{"formula": "Ru2W", "sg": "Fd-3m, cubic", "case": "with the lattice vectors of NbRu2", "xc": "GGA-PBE", "density of electronic states g(E) within roughly 0.2 eV on either side of the Fermi level [states/eV per atom]": 1.403}
{"formula": "PtCoNiAl", "sg": "P4mm", "case": "on the lattice of TiCoNiAl", "xc": "r²SCAN", "density of electronic states g(E) within roughly 0.2 eV on either side of the Fermi level [states/eV per atom]": 0.882, "Fermi-surface average of v_F [10⁵ m/s]": 2.832, "spin polarization near E_F [%]": -52.47, "maximum site-projected spin moment [Bohr magnetons]": 1.704}